Compound & Space group & Functional & Elastic Debye temperature θD [K] \\
\hline
HfZrB4 & Pmmm & PBEsol & 814.5 \\